Simulation summary

orthorhombic zinc germanium nitride (010), 9.7 Å thick
functional: PBEsol
ionization potential: 6.05 eV

Cs3BrI2 (100) (Cmmm, No. 65), 9.4 Å thick
functional: PBE+D3(BJ)
ionization potential: 4.50 eV

Sn2S3Se, neutral Se on the S site (Se_S) (site 1 of 3) in a sheet, cell size N_atoms = 36
functional: r2SCAN+D3(BJ)-ATM
ionization potential: 6.50 eV

alpha-GeTe (R3m), (11-20) surface, 8.3 Å film
functional: PBEsol
ionization potential: 4.61 eV

In2GaSe3 (Cm, No. 8), ultrathin sheet, 2 monolayers
functional: HSE06@PBE
remark: doubtful
ionization potential: 5.84 eV

CdSbS2Cl (001) (Pnma, No. 62), 19.2 Å thick
functional: MS2
ionization potential: 5.58 eV

InGaSe2 (Cm, No. 8), ultrathin sheet, thickness 1 layer
functional: rVV10
remark: doubtful
ionization potential: 5.45 eV

ScSb3Se2Te4, neutral vacancy on the Sb sublattice (V_Sb) (site 3 of 3) in a sheet, cell size N_atoms = 20
functional: HSE06
remark: doubtful
ionization potential: 5.43 eV

PbSO3 (P21/m), (010) surface, 10.8 Å film
functional: HSE06@PBE
ionization potential: 6.88 eV

pyrite-type zinc diselenide (110) (Pa-3, No. 205), 4.5 Å thick
functional: WC
ionization potential: 5.21 eV

HfSiC2 (11-20) (R3m, No. 160), 11.5 Å thick
functional: PBE
ionization potential: 3.58 eV

lanthanum yttrium oxide (LaYO3) (P3m1, No. 156), (11-20) surface plane, 9.5 Å thick
functional: BLYP
ionization potential: 3.95 eV

Rb4PtPdC4 (11-20) (P-3m1, No. 164), 8.0 Å thick
functional: PBEsol
ionization potential: 2.59 eV

o-hafnium oxide (100) (Pca2_1, No. 29), 10.5 Å thick
functional: LDA
ionization potential: 7.39 eV

SnGeSe4 (C2/m, No. 12), ultrathin sheet, 3 monolayers
functional: LDA
ionization potential: 5.93 eV

hexagonal rubidium antimonide (0001) (P6_3/mmc, No. 194), 22.3 Å thick
functional: revPBE+D3(BJ)
ionization potential: 1.97 eV
experiment: Rb3Sb (P63/mmc): ionisation energy 2.2 eV (film, effective photoemission threshold of photocathode)

zincblende boron phosphide (110), 6.4 Å thick
functional: SCAN
ionization potential: 6.03 eV

PbSnO2, ultrathin sheet
functional: HSE06@PBE
ionization potential: 5.27 eV

In2GaAlAs4 (010) (Cm, No. 8), 8.4 Å thick
functional: LAK
ionization potential: 5.35 eV

Bi2Sb2SeSTe4 (Cm), sheet, 2 layers
functional: LDA
remark: doubtful
ionization potential: 5.85 eV

body-centered tetragonal zinc oxide (100), 5.5 Å thick
functional: PBEsol
ionization potential: 5.45 eV
experiment: ZnO (P63mc): ionisation energy 7.92 eV

Sn3Ge5S4Se4 (Pm, No. 6), ultrathin sheet, 2 monolayers
functional: LDA
remark: doubtful
ionization potential: 5.05 eV

boron nitride (BN) (P-6m2, No. 187), ultrathin sheet, 3 monolayers
functional: LDA
ionization potential: 6.17 eV

Al3NPAs (P3m1), (11-20) surface, 7.3 Å film
functional: PBE
ionization potential: 5.37 eV